DFT results

At the DFT-r2SCAN level, orthorhombic PbAu₅K₃ in Imma shows a volume per atom of 26.5 A^3/atom.

At the DFT-r2SCAN level, hexagonal VKH₃ in P6₃/mmc shows a net magnetization of 0.00 μB per atom.

At the DFT-r2SCAN level, cubic Cs₂GeI₆ in Fm3̄m shows a crystallographic density Dx of 4.63 g/cm³, a signed distance to the hull of all other phases (positive above) of 49 meV per atom and a cohesive energy of 2.34 eV per atom.

According to r2SCAN+rVV10, tetragonal ZnBaBr₄ in I4₁/amd has a ΔEf of -1.74 eV per atom.

At the DFT-r2SCAN level, tetragonal IrNiCo₂Fe₄ in P4mm shows a crystallographic density Dx of 10.27 g/cm³, a signed distance to the hull of all other phases (positive above) of 55 meV per atom, a cohesive energy of 5.12 eV per atom and a density of states at the Fermi level of 0.75 per eV per atom.

According to DFT-HSE06, cubic ScKCs₂F₆ in Fm3̄m has a calculated minimum vertical gap between the valence and conduction bands of 9.17 eV.

According to DFT-r2SCAN, CoTcF6 in R-3 has a volume per atom of 12.7 A^3/atom.

When CuZr (amorphous) is measured, the shear modulus is 28.7 GPa (ultrasonic velocity) and the Young's modulus is 85.3 GPa (293 K). At the DFT-r2SCAN level, B2 CuZr (ISPIN = 1) shows a G of 28 GPa and a Young's modulus of 79 GPa.

At the DFT-r2SCAN level, tetragonal Fe₂BrF₅ in P4/mmm shows a net magnetization of 0.00 μB per atom.

According to DFT-r2SCAN, CdVBr4 in P2/m has a volume per atom of 28.9 A^3/atom.

According to DFT-HSE06, orthorhombic GaCa₃P₃ in Pnma has a calculated minimum vertical gap between the valence and conduction bands of 1.27 eV.

According to DFT-r2SCAN, monoclinic Mo₃CrN₄ in Pm has a maximum magnetic moment on an individual atom of 1.78 Bohr magnetons, a saturation magnetization of 0.00 T, an absolute DOS spin polarization at EF of 0.0 % and a lowest energy among non-FM spin configurations, referenced to FM of -65.9 meV per magnetic atom.